Computed values

YTaO4 (#36), -1.5% uniaxial strain along [001] by r²SCAN -> harmonic mean of the directional hole effective masses 2.014 m_0, energy difference ΔE with respect to the unstrained lattice 2.097 meV atom⁻¹, uniaxial stress (+ tensile, − compressive) -3.196 GPa
YbCo2Ga2 (#139), -3% biaxial strain in the (001) plane, other dimensions held by r²SCAN -> energy difference ΔE with respect to the unstrained lattice 21.31 meV atom⁻¹, direction-averaged in-plane stress σ_ip (positive for tension) -7.634 GPa
Ge2SnS3 (#59) by LAK (remark: doubtful) -> harmonic mean of the directional hole effective masses 0.178 m_0
Zr2TiPtSe8 (#10), at 1 GPa by rev-vdW-DF2 -> calculated bandgap 0.00 eV